Simulation summary

EuFe2Ge2 in I4/mmm by r²SCAN → formation energy -0.33 eV atom⁻¹
inverse perovskite lithium barium fluoride by r²SCAN → formation energy -3.80 eV atom⁻¹
lithium iron(III) oxide in I-42d by HSE06 → formation energy -1.94 eV atom⁻¹; vs measured: LiFeO2 (cubic, Fm-3m): formation enthalpy -769 kJ/mol (298 K)
RbIn5S8 in C2/m by r2SCANh → formation energy -0.91 eV atom⁻¹
CsTlF3 in R-3 by r2SCAN+rVV10 → formation energy -2.48 eV atom⁻¹
FrTlY2Te4 in P2/m by r2SCAN+rVV10 → formation energy -1.41 eV atom⁻¹
silicon in P6122 by LAK → formation energy 0.07 eV atom⁻¹
Cd4MnSe5 in I-4 by r2SCAN+rVV10 → formation energy -0.76 eV atom⁻¹
CoMnF6 in C2/c by r2SCAN+U → formation energy -2.43 eV atom⁻¹
MgAl2Se4 spinel by HSEsol → formation energy -1.12 eV atom⁻¹
Ba5Ta4O15 in P-3m1 by r²SCAN → formation energy -3.31 eV atom⁻¹
silver bismuth sulfide in P63/mmc by r2SCAN+D4 → formation energy -0.26 eV atom⁻¹; vs measured: AgBiS2 (phase not stated): formation enthalpy -118.6 kJ/mol (298 K, EMF)